{"formula": "tetragonal ordered BaAl2Si1.5Ge0.5", "sg": "P-4m2", "xc": "PET-MAD-S 1.6 (machine-learned potential)", "bulk modulus K [GPa]": 62}
{"formula": "orthorhombic ordered In0.2Ga0.4Al0.4P", "sg": "Imm2", "xc": "r²SCAN", "bulk modulus K [GPa]": 85}
{"formula": "monoclinic Po3TeSe8", "sg": "P2/m", "xc": "PET-MAD-S 1.6+D3(BJ) (machine-learned potential)", "bulk modulus K [GPa]": 28}
{"formula": "trigonal HgCd2SSe2", "sg": "P3m1", "xc": "PBEsol", "bulk modulus K [GPa]": 54}